Computed values

We ran r2SCAN on TiMnRh6 (P4/mmm, tetragonal) and found that its plasma energy ħω_p is 4.18 eV, its √⟨v_F²⟩ is 3.31 ×10⁵ m/s, its product of resistivity and mean free path is 10.3 ×10⁻¹⁶ Ω m², its minimum plasma frequency is 4.08 eV, its ω_p,max is 4.37 eV and its product of resistivity and electron mean free path along the most favourable axis is 9.37 ×10⁻¹⁶ Ω m².
When Mg3In3Sn2 (Pmmm, orthorhombic) is calculated with r2SCAN, the plasma energy ħω_p is 7.81 eV, the √⟨v_F²⟩ is 11.9 ×10⁵ m/s, the product of resistivity and mean free path is 10.0 ×10⁻¹⁶ Ω m², the minimum plasma frequency is 7.29 eV, the ω_p,max is 8.22 eV and the product of resistivity and electron mean free path along the most favourable axis is 9.24 ×10⁻¹⁶ Ω m².
When Ti2Ni9Sn (P4/mmm, tetragonal) is calculated with r2SCAN, the plasma energy ħω_p is 1.96 eV, the √⟨v_F²⟩ is 3.44 ×10⁵ m/s, the product of resistivity and mean free path is 47.7 ×10⁻¹⁶ Ω m², the minimum plasma frequency is 1.33 eV, the ω_p,max is 2.21 eV and the product of resistivity and electron mean free path along the most favourable axis is 37.5 ×10⁻¹⁶ Ω m².
We ran r2SCAN on Ba2Pd3CuGa4 (P-4m2, tetragonal) and found that its plasma energy ħω_p is 4.52 eV, its √⟨v_F²⟩ is 5.84 ×10⁵ m/s, its product of resistivity and mean free path is 14.5 ×10⁻¹⁶ Ω m², its minimum plasma frequency is 3.25 eV, its ω_p,max is 5.04 eV and its product of resistivity and electron mean free path along the most favourable axis is 11.5 ×10⁻¹⁶ Ω m².